DFT results

r2SCAN meta-GGA run on TlInSb4 (P6/mmm, hexagonal), superlattice, 1/1 stacking finished: computed energy gap = 0.0 eV
DFT (PBEsol) run on Yb2Eu2Bi2O (I4/mmm, tetragonal), superlattice, 1/1 stacking finished: volume = 26 Å³/atom
r2SCAN+rVV10 run on VCrN (P-31m, trigonal), superlattice, 2/2 stacking finished: volume = 10 Å³/atom
PET-OMat-S (machine-learned potential) run on MnFeCo6Ga4 (Cmmm, orthorhombic), superlattice, 2/2 stacking finished: ΔEf = -0.2 eV atom⁻¹